Calculated properties

Formula & Case & Theory & Remark & Result \\
\hline
N vacancy with added F near the interface of Si$_{3}$N$_{4}$ on the polar faces of Al$_{0.25}$Ga$_{0.75}$N & in Al$_{0.25}$Ga$_{0.75}$N, 1.4 Å from the metal-polar Al$_{0.25}$Ga$_{0.75}$N(0001)/Si$_{3}$N$_{4}$ interface (no. 1) & HISS & one site in one model; the same calculation in HSE06 missed its lab check & ε(+2/0) − E$_{VBM}$, Al$_{0.25}$Ga$_{0.75}$N 3.30 eV \\
N vacancy decorated with 2 F atoms in the interfacial region of Al$_{2}$O$_{3}$ on Al$_{0.25}$Ga$_{0.75}$N(0001) & 1.5 Å deep in Al$_{0.25}$Ga$_{0.75}$N, interface 1, Ga-face (0001) Al$_{0.25}$Ga$_{0.75}$N/Al$_{2}$O$_{3}$ & TASK & one site in one model; includes a wider rearrangement of the stack; the same calculation in HSE06 missed its lab check & ε(+1/-1) − E$_{VBM}$, Al$_{0.25}$Ga$_{0.75}$N 2.67 eV \\
N vacancy near the interface of a SiO$_{2}$ layer on the polar faces of Al$_{0.25}$Ga$_{0.75}$N & 5.8 Å into Al$_{0.25}$Ga$_{0.75}$N from interface 2, N-polarity (000$\bar{1}$) face of Al$_{0.25}$Ga$_{0.75}$N touching SiO$_{2}$, 2 bonds to Al and 2 to Ga & TASK & one site in one model; a metastable level in HSE06; includes a wider rearrangement of the stack; the same calculation in HSE06 missed its lab check & ε(+2/+1) − E$_{VBM}$, Al$_{0.25}$Ga$_{0.75}$N 0.21 eV \\